Crystal  Symmetry  System  Functional  Remark  Result
monoclinic Co8FeAg  P2/m, monoclinic  1/1 SL  PBEsol  -  average volume per atom 11.2 Å3/atom
tetragonal MgSnSe2  P4/mmm, tetragonal  1/1 SL  LDA  -  average DOS within approximately ±0.4 eV of the Fermi level 0.113 states/eV per atom
Zr3Pb  P63/mmc  -  r2SCAN-L  doubtful: it includes the strain energy of another functional's geometry  formation energy per atom -0.16 eV atom⁻¹
orthorhombic TiMnV4Mo2  Pmmm, orthorhombic  1/1 SL  PBEsol  -  average volume per atom 13.5 Å3/atom
tetragonal Fe4Ti2SiGe  P4/mmm, tetragonal  3/3 SL  PBEsol  -  formation energy per atom -0.69 eV atom⁻¹
tetragonal ZrSnS4  I-4, tetragonal  -  PBEsol  -  modulus of rigidity (Hill average) 5.75 GPa; E_VRH 14.58 GPa; elastic stiffness c11 15.42 GPa; elastic stiffness c12 3.40 GPa; elastic stiffness c13 13.48 GPa; elastic stiffness c33 27.39 GPa
rhombohedral Y10CP  R-3m, rhombohedral  1/1 SL  LDA  doubtful: it includes the strain energy of another functional's geometry  formation energy per atom -0.27 eV atom⁻¹
monoclinic Zr6Si2BC  C2/m, monoclinic  1/1 SL  PET-OMat-S (machine-learned potential)  -  B_0 137 GPa
triclinic In2H2SeS  P-1, triclinic  2/2 SL  LDA  -  m_h* (harmonic average over directions) 1.945 m₀
trigonal Ni2TeSe3S3  P31m, trigonal  1/1 SL  PBEsol+DMFT  -  largest local d moment surviving at long times in the paramagnet 0.161 Bohr magnetons; largest instantaneous d-shell moment m_inst 1.106 Bohr magnetons; quasiparticle mass enhancement factor m*/m_b 1.184
tetragonal KNaTe  P4/nmm, tetragonal  -  PBEsol  -  elastic stiffness c44 9.29 GPa; highest Gamma-point phonon wavenumber of the calculated cell 185.5 1/cm; optical transition energy (median) 4.609 eV; Hill-averaged Poisson ratio 0.270; polycrystalline longitudinal elastic wave velocity v_l 3.182 km s⁻¹; S-wave velocity of the polycrystalline material 1.787 km s⁻¹
tantalum diselenide  -  atomically thin sheet, bilayer, parallel stacking, Se above subsurface Se  HSE06+D3(BJ)  -  average DOS within approximately ±0.2 eV of the Fermi level 0.469 states/eV per atom